First-principles data

thermal ALD of CoSi2 on Si-terminated CoSi2(111) from CoCp(CO)2, then SiH3Cl (doses: 10 Pa for 2 s then 100 Pa for 10 s, with 5 s purges) was studied in a mean-field microkinetic model on optB88-vdW//rev-vdW-DF2 (worse than guessing on published processes) (remark: this model missed its lab check; growth from the precursor alone may be false; the model has no sink for the precursor's carbon, so any that stays limits growth; some by-products' volatility is assumed; no growth of CoSi2, with solid C favoured; that may be false, as this functional puts deposition too far uphill; not yet steady; a gap in growth may be false, as a full layer can jam in the model), where its net Co growth per cycle (200 °C) equals 0.00 atoms/nm² and its net Si growth per cycle (200 °C) equals 0.0090 atoms/nm².